First-principles data

AlFI2 + HI → AlI3 + HF (gas-phase protonolysis); PW6B95-D3(BJ)//ωB97X-D3(BJ); 298 K reaction enthalpy: 30.3 kJ/mol
gas-phase oxidative addition of CH3OH to Ir(CH2CHCH2)(CO)3 to form IrH(CH2CHCH2)(CH3O)(CO)3; r2SCAN-D4//ωB97X-D3(BJ) (remark: the same calculation in ωB97M-V missed its lab check on transition metals' reaction enthalpies); 298 K reaction enthalpy: 55.3 kJ/mol
the gas-phase abstraction SiH3N(CH3)2 + Br → SiH2N(CH3)2 + HBr; r2SCAN-D4//ωB97X-D3(BJ); 298 K reaction enthalpy: -12.3 kJ/mol
ligand-exchange pathway from Al(C2H5)3 + SiCl(CH3)3 to Al(C2H5)2Cl + Si(CH2CH3)(CH3)3 in the gas phase; r2SCAN-D4//ωB97X-D3(BJ) (remark: not checked against measurements); 298 K reaction enthalpy: -68.0 kJ/mol
gas-phase reaction Mo(CO)5 + Si(OH)(CH3)(OSiH3)2 → MoH(OSi(CH3)(OSiH3)2)(CO)5, second reactant: a molecular model of a silanol beside a methyl; surface modeled: a low-k organosilicate; r2SCAN-D4//ωB97X-D3(BJ) (remark: not checked against measurements; the path may end in a higher isomer of the product); 298 K reaction enthalpy: -12.0 kJ/mol
ligand-exchange pathway from SnCl4 + GeH4 to SnHCl3 + GeH3Cl in the gas phase; ωB97M-V//ωB97X-D3(BJ) (remark: not checked against measurements); 298 K reaction enthalpy: 2.0 kJ/mol; Gibbs free energy change for the reaction at 100 °C and 1 bar: -8.2 kJ/mol; Gibbs free energy change for the reaction at 200 °C and 1 bar: -11.3 kJ/mol; Gibbs free energy change for the reaction at 300 °C and 1 bar: -14.5 kJ/mol; Gibbs free energy change for the reaction at 400 °C and 1 bar: -17.7 kJ/mol
ligand-exchange pathway from PtH3F3 + BH3 to PtH4F2 + BH2F in the gas phase; r2SCAN-D4//ωB97X-D3(BJ) (remark: not checked against measurements; a species has a lower, rearranged form; strong spin-orbit coupling is left out; a species is a high-lying triplet, not what would really form); 298 K reaction enthalpy: -229.6 kJ/mol
gas-phase oxidative addition of PH3 to Ru(CO)4 to form RuH(PH2)(CO)4; CCSD(T)//ωB97X-D3(BJ) (remark: the same calculation in ωB97M-V missed its lab check on transition metals' reaction enthalpies); 298 K reaction enthalpy: -121.3 kJ/mol
gas-phase protolysis Hf(N(CH3)2)3Cp + HCOOH → Hf(N(CH3)2)3(HCOO) + CpH; ωB97M-V//ωB97X-D3(BJ) (remark: this method missed its lab check on transition metals' reaction enthalpies); 298 K reaction enthalpy: -26.5 kJ/mol; Gibbs free energy change for the reaction at 100 °C and 1 bar: -29.1 kJ/mol; Gibbs free energy change for the reaction at 200 °C and 1 bar: -29.8 kJ/mol; Gibbs free energy change for the reaction at 300 °C and 1 bar: -30.5 kJ/mol; Gibbs free energy change for the reaction at 400 °C and 1 bar: -31.3 kJ/mol
ligand-exchange pathway from Mo(CH3)2F4 + Al(CH3)3 to Mo(CH3)3F3 + Al(CH3)2F in the gas phase; CCSD(T)//ωB97X-D3(BJ) (remark: not checked against measurements); 298 K reaction enthalpy: -82.4 kJ/mol
the gas-phase protolysis SnHCl3 + H2 → SnH2Cl2 + HCl; CCSD(T)//ωB97X-D3(BJ); 298 K reaction enthalpy: 67.5 kJ/mol
the gas-phase protolysis PtF6 + CH3CH2OH → Pt(CH3CH2O)F5 + HF; PW6B95-D3(BJ)//ωB97X-D3(BJ) (remark: the same calculation in ωB97M-V missed its lab check on transition metals' reaction enthalpies; strong spin-orbit coupling is left out); 298 K reaction enthalpy: -162.0 kJ/mol